[transition-state theory on ωB97M-V//r²SCAN+rVV10 (no better than guessing on published processes)] amorphous Si3N4 bearing 4.3 NH2 and 4.3 NH nm⁻² compared with amorphous SiO2 bearing 4.1 OH nm⁻², initial uptake of tricarbonyl(trimethylenemethane)ruthenium with no inhibitor, under 10 Pa of precursor (remark: r2SCAN+rVV10 missed its lab check on sticking probabilities; first steps on ideal surfaces, not a film's selectivity; one patch of a glass that a learned potential made; the limits are for a further step that takes 1 s or no time; the reference surface relaxed to a lower form; the slab has a lower form; this approach missed its lab check on selectivity): log₁₀ of uptake rate on Si3N4 over SiO2 (lower limit, 150 °C) = -6.0, log₁₀ of uptake rate on Si3N4 over SiO2 (lower limit, 250 °C) = -5.3, log₁₀ of uptake rate on Si3N4 over SiO2 (lower limit, 350 °C) = -5.0, upper limit of the common logarithm of the ratio of the uptake rate on Si3N4 to that on SiO2 at 150 °C = -4.7, upper limit of the common logarithm of the ratio of the uptake rate on Si3N4 to that on SiO2 at 250 °C = -2.6, upper limit of the common logarithm of the ratio of the uptake rate on Si3N4 to that on SiO2 at 350 °C = 0.0